Calculated properties

Ru2B3 (P63/mmc), (0001) top surface, current along [11-20], single crystal with fully diffuse surfaces by r2SCAN + a Boltzmann size-effect model (remark: not checked against measurements; its bulk resistivity comes from a calculation that missed its lab check) → ρ(295 K) of a square wire, w = h = 5 nm 18.0 μΩ·cm, ρ(295 K) of a square wire, w = h = 10 nm 11.4 μΩ·cm, ρ(295 K) of a square wire, w = h = 20 nm 7.99 μΩ·cm
bare W(110), C atom (bonded to 3 H and C) of intact adsorbed BuOH, coverage 0.88 per nm² by RPBE ΔSCF on r2SCAN+rVV10 geometries (remark: not checked against measurements; the hole is probably overscreened in this small cell) → core-level C 1s binding-energy shift (relative to C bonded to 3 H and C in gaseous BuOH, after adding the adsorbate-free surface's work function) -0.89 eV
undoped tetragonal ZrO<sub>2</sub> (P42/nmc) with charge-uncompensated vacancies on 6.25% of O sites, no external stress, supercell composition Zr<sub>32</sub>O<sub>60</sub> by r2SCAN+rVV10 (remark: not checked against measurements) → one third of the trace of the optical dielectric tensor 6.27
rocksalt-structured MgO, (111) film clamped to the lattice of NbN, space group R-3m, pseudocubic axes a ≤ b ≤ c by PBEsol (remark: the same calculation in r2SCAN+rVV10 missed its lab check; r2SCAN+rVV10 missed a lab check of how strain shifts anatase's soft mode) → wavenumber of the soft transverse optical phonon polarised along a 327 cm⁻¹, polar soft-mode frequency ω<sub>SM</sub> along b 327 cm⁻¹, c-axis soft-mode frequency 327 cm⁻¹, ratio of the soft-mode dielectric strength to the ionic permittivity along a 0.32, soft-mode share of the b-axis lattice permittivity 0.32, c-axis soft-mode contribution normalized to the c-axis ionic dielectric constant 0.32
gaseous HfCl4(NH3), name: amminetetrachlorohafnium by ωB97M-V without VV10//ωB97X-D3(BJ) → net dipole moment 5.50 D
reaction H2* + Cl* → HCl* + H* on Mo/N-terminated β-Mo2N(001) by rev-vdW-DF2 (remark: not checked against measurements) → reaction energy with each species adsorbed separately 1.62 eV
Pca2₁ ZrO<sub>2</sub> with 3.12% Sr on cation sites, compensated by vacancies on 1.56% of O sites, (111) film, -1% biaxial strain, Zr<sub>31</sub>SrO<sub>63</sub> SQS cell, homogeneous polarization switching via the tetragonal phase by r²SCAN (remark: not checked against measurements) → ferroelectric switching barrier 41.9 meV per formula unit, energy of the polarization-reversed state with respect to the starting state, for a fixed dopant arrangement 29.3 meV per formula unit, P<sub>s</sub> along c (ΔP/2) 48.5 μC/cm2
the aqueous equilibrium [Ru(H2O)6]³⁺ + C6H5O3⁻ ⇌ [Ru(C6H5O3)(H2O)4]²⁺ + 2 H2O, ligand, in any protonation state: maltolate by r2SCAN-D4/SMD//B3LYP-D4 with 12 explicit outer waters (remark: the same calculation in ωB97M-V/SMD missed its lab check; the method's mean absolute error on like measurements is 1.9 log units) → log10 of the stability constant at 25 °C 14.4
bare Cu(111), reaction HfCl4 → HfCl3* + Cl* at a full inhibitor layer of (dimethylamino)dimethyl(octyl)silane (bound by SiMe2(nOct)(NMe2) → SiC12H28N* + ½ H2; 1.3 per nm²), 1.48 nm² cell by rev-vdW-DF2//r2SCAN+rVV10 (remark: not checked against measurements; the inhibitors move aside, over an unknown barrier) → energy of the adsorbed products relative to the separated reactants -0.46 eV
Ga in place of one Co atom 1.9 Å below the ferromagnetic Co(0001) surface by BEEF-vdW on rescaled rev-vdW-DF2 geometries (remark: the same calculation in rev-vdW-DF2 missed its lab check on pure metals) → E<sub>sub</sub> (Ga from GaH<sub>3</sub>(g) − 3/2 H<sub>2</sub>(g), Co to FM bulk Co) -1.47 eV, ΔE<sub>seg</sub> (this site minus the equivalent site at 4.0 Å depth) 0.15 eV
TiN(111), with a full layer of NH in the places of the next N, etch step *NH + HBr(g) → Br (held as an anion, near the surface but with no covalent bond to it) + *NH-H (HBr splitting its H-Br bond), 0.93 nm² cell by RPBE//r2SCAN+rVV10 (remark: not checked against measurements) → ΔE<sub>ads</sub> before reaction (negative if bound) 0.05 eV, ΔE<sub>rxn</sub> (separated reactants → product) -0.49 eV
the aqueous cleavage of the Ti-N bond of TiF3-NH2 (a cluster model of the oxidised surface of a nitride of Ti) by HF with H3O⁺, 3 further explicit waters, etchant at 1 mol/L, its parts already together, a path on which the metal first binds the new group by ωB97M-V/SMD//B3LYP-D4 (remark: this method missed its lab check; the metal has fewer neighbors than in many solids, so may react far more easily than its film; the metal may hold too few waters; ωB97M-V's barriers on metals are below measured ones) → gas-phase electronic energy term in the Gibbs free energy barrier ΔG‡ at 25 °C 109.6 kJ/mol, continuum solvation correction ΔΔG_solv to the free-energy barrier at 25 °C -50.3 kJ/mol, ΔZPE‡ at 25 °C 1.3 kJ/mol, thermal enthalpy component of the free energy barrier at 25 °C -1.6 kJ/mol, −TΔ‡S (25 °C) 3.5 kJ/mol
the gas-phase dissociative electron attachment e⁻ + ZrCl3(OiPr) → ZrCl2(OiPr) + Cl⁻ by ωB97M-V//ωB97X-D3(BJ) (remark: not checked against measurements) → thermochemical reaction threshold ΔE(0 K) 1.41 eV
Rh<sub>2</sub>Si (Pnma), 0.2 atomic percent excess rhodium by RPBE + transition-state theory with r2SCAN vibrations (remark: the same calculation in r2SCAN missed its lab check on diffusion in compounds; a lower path may exist) → -d ln D/d(1/k<sub>BT</sub>) at 300 °C, D being the net-transport (not tracer) diffusivity of Si along b 2.80 eV, log₁₀(D<sub>b</sub> / cm² s⁻¹) for net Si transport at 100 °C (non-tracer) -40.9, log₁₀(D<sub>b</sub> / cm² s⁻¹) for net Si transport at 300 °C (non-tracer) -28.2, log₁₀(D<sub>b</sub> / cm² s⁻¹) for net Si transport at 400 °C (non-tracer) -24.4
atomic Br adsorbed on Ru(0001), with a quarter layer of O in hcp hollows (2×2), coverage 0.99 per nm² by rev-vdW-DF2 → shortest Br_ads–Ru_surf bond distance 2.61 Å
loss of H<sub>2</sub>O from MoO<sub>2</sub>Cl<sub>2</sub>(OH<sub>2</sub>) to give MoO<sub>2</sub>Cl<sub>2</sub> in the gas phase by PBE0-D3(BJ)//ωB97X-D3(BJ) (remark: not checked against measurements) → bond dissociation energy at 0 K 0.29 eV
CuAl (C2/m), Mg on Cu's site, the 4i Cu site whose nearest neighbor is Al at 2.49 Å, cell with β = 125° by r2SCAN + defect scattering theory (remark: not checked against measurements) → isotropic average of the dilute-limit defect resistivity per at.% 2.07 μΩ cm per at.%, Δρ<sub>0</sub>,a/c in the dilute limit 2.32 μΩ cm per at.%, residual resistivity increase per at.% of defects along [010], dilute limit 1.91 μΩ cm per at.%, specific residual resistivity along the c axis (dilute limit) 1.84 μΩ cm per at.%
gas-phase reaction Ru2F10 → 2 RuF5 by rev-vdW-DF2//PBE0-D3(BJ) (remark: not checked against measurements; a ground state's spin is unsure) → dissociation enthalpy ΔH<sub>diss</sub> at 298 K 171.6 kJ/mol
aqueous-phase deprotonation step [Zr(C<sub>2</sub>O<sub>4</sub>)(OH)<sub>2</sub>(H<sub>2</sub>O)<sub>3</sub>] → [Zr(C<sub>2</sub>O<sub>4</sub>)(OH)<sub>3</sub>(H<sub>2</sub>O)]⁻ + H<sub>2</sub>O + H⁺, ligand, in any protonation state: oxalate by r2SCAN-D4/SMD//B3LYP-D4 with 12 explicit outer waters (remark: the same calculation in ωB97M-V/SMD missed its lab check; the method's mean absolute error on like measurements is 2.6 log units) → ionisation constant pKa at 25 °C 4.2
HCl attack on a Si(OH)<sub>2</sub>F-OSiH<sub>3</sub> cluster representing SiO<sub>2</sub> with Si–O bond rupture in aqueous medium, extra explicit H2O: 3, etchant: 1 mol/L, preassociated, pathway: direct, no adduct by PBE0-D3(BJ)/SMD//B3LYP-D4 (remark: this method missed its lab check) → Gibbs free energy of association of the separated reactants into the reactant complex at 25 °C 7.5 kJ/mol, ΔG(TS) vs. isolated reactants at 25 °C (Si–Cl formation, Si–O scission, 2 H transfers) 91.3 kJ/mol, Gibbs free energy change from the separated reactants to the product complex at 25 °C 55.9 kJ/mol
amorphous SiO<sub>2</sub> surface with 4.1 OH groups per nm², band of the Hf-Cl stretch of Cl bonded to Hf (mixed with the torsion of OH bonded to Si; one mode per cell) at the reacting site after the step O-H* + HfCl4 → O-HfCl3* + HCl, A<sub>cell</sub> = 1.5 nm² by r2SCAN+rVV10 (remark: one small patch, and a learned potential made the glass; the product may have lower forms) → d<sub>avg</sub> of the bonds involved in the stretching mode 2.306 Å, Cartesian IFC between the bonded atoms in the bond direction 16.0 eV/Å², relative contribution of the named vibration to the band 76 %
bare, unpassivated (001) surface of the C54 polymorph of TiSi<sub>2</sub>, surface Ti atom (bonded to 8 Si, and to C and Co of the adsorbate; level with the adsorbate-free surface's top heavy atom) beside reacted CoCp(CO)2 (split into C5H5Co (on Si and Ti), CO (on Ti) and CO (on Si and Ti)), adsorbate coverage of 0.64 per nm² by r2SCAN ΔSCF on r2SCAN+rVV10 geometries (remark: its lab check passed, but had no case like this; the thin slab distorts; the surface is metastable, as it has a lower form; other products may be lower) → titanium 2p3/2 core-electron binding energy shift (ΔCEBE) from the same level in the substrate 0.27 eV, Ti 2p3/2 initial-state shift vs. the substrate line 0.45 eV, relaxation contribution to the Ti 2p3/2 chemical shift with respect to the substrate peak -0.18 eV
Si DB backed by three N atoms near the interface of Si<sub>3</sub>N<sub>4</sub> with the polar faces of Al<sub>0.25</sub>Ga<sub>0.75</sub>N, 1.0 Å into the amorphous Si3N4 from interface 2, the N face, (000-1), of Al0.25Ga0.75N against Si3N4, total charge 0, reaction: Si-H → bare Si + H on a nearby anion by r²SCAN (remark: one path at one site in one model; a route with other bond changes is lower; only H's modes are counted; not checked against measurements) → zero-point vibrational energy (ZPVE) correction to the forward barrier height, with H -0.076 eV, forward-barrier shift from zero-point motion with deuterium -0.054 eV, ΔZPE‡_rev (H) -0.147 eV, ZPE correction to the reverse activation energy (D) -0.104 eV, ZPE correction to the reaction energy (H) 0.072 eV, zero-point energy contribution to ΔE of reaction, with deuterium 0.051 eV
nickel monosilicide (NiSi) (Pnma), Ga<sub>Ni</sub> center by RPBE (remark: not checked against measurements) → formation energy relative to the most stable Ga site in the extreme Ni-rich limit, where a native defect has zero formation energy 3.47 eV, formation energy relative to the most stable Ga site in the extreme Si-rich limit, where a native defect has zero formation energy 0.00 eV, E<sub>f</sub> − E<sub>f</sub>,min for Ga sites at mid-range chemical potentials 1.60 eV